Simulation summary

InNb2Ti2, (010)-cut slab, slab thickness of about 11 Å, indexed in the ordered cell, In atoms nearest the surface replaced with Ga / HSE06 / electron spin polarization in an energy window around E_F 10.32 % / maximum spin magnetic moment on a single atom 1.351 μ_B
CePdSb (space group P63/mmc, no. 194) / PBEsol (remark: doubtful: the average over energy may be far from the value at the Fermi level itself, and can even change the other way) / electron spin polarization in an energy window around E_F 72.54 %
Co2Ga4Mn (space group P4/mmm, no. 123), V_{Ga} (q = 0), 28 atoms per supercell / r2SCAN (remark: doubtful: the run may have ended in a false, metastable or unconverged electronic or spin state) / electron spin polarization in an energy window around E_F -6.95 % / cell spin magnetic moment 2.844 μ_B
I3OW (space group P42/mnm, no. 136), Cu_{i} (q = 0), 40 atoms per supercell / rVV10 (remark: doubtful: the run may have ended in a false, metastable or unconverged electronic or spin state) / electron spin polarization in an energy window around E_F 17.93 % / cell spin magnetic moment 6.895 μ_B